argutite (GeO<sub>2</sub>) | G0W0 with the Wannier-Mott model (from r²SCAN) (remark: with the binding by the Wannier-Mott model) | theoretical optical energy gap from BSE on top of G0W0: 4.21 eV | lowest direct exciton energy (G0W0+BSE): 4.21 eV; vs lab value: band gap 4.68 eV (rutile)
orthorhombic LaNiMn<sub>2</sub>N<sub>3</sub> in P2<sub>1</sub>2<sub>1</sub>2<sub>1</sub>, no. 19 | DFT-r2SCAN | V/N: 13.1 A^3/atom
orthorhombic TiW<sub>2</sub>CoB<sub>3</sub> in Cmcm, no. 63 | DFT-r2SCAN | bulk modulus B<sub>0</sub>: 318 GPa
(2 1 0) cubic TiMn<sub>4</sub>Co<sub>8</sub>Si<sub>3</sub> surface in Pm-3m, no. 221 | DFT-r2SCAN | surface formation energy: 2.60 J/m²